Calculated properties

formula; symmetry; system; functional; remark; surface energy per unit area [J m-2]
Ga₂Ge₂O₇(010) surface; P2₁/c; film 4.9 angstroms in thickness; PBEsol; -; 0.8
V₅Nb₃(010) surface; Cmmm; film 11.1 angstroms in thickness; PBEsol; -; 2.5
Ni₅Co(110) surface; P4/mmm; film 3.5 angstroms in thickness; HSE06; doubtful: it includes the strain energy of another functional's geometry; 1.6
FePt2Zn; P4/mmm; (110) surface, 9.8 Å film; LDA; doubtful: it includes the strain energy of another functional's geometry; 2.4
SnCuNb(010) surface; Pnma; film 5.8 angstroms in thickness; PBEsol; -; 1.8
TiLaO₃(100) surface; C2/m; film 13.1 angstroms in thickness; HSE06; doubtful: it includes the strain energy of another functional's geometry; 0.5
MoW(100) surface; P4/nmm; film 4.4 angstroms in thickness; MACE-MPA-0 (machine-learned potential); -; 2.8
MnKSb(100) surface; P4/nmm; film 4.5 angstroms in thickness; r²SCAN; "not the ground state; doubtful: it includes the strain energy of another functional's geometry"; 0.4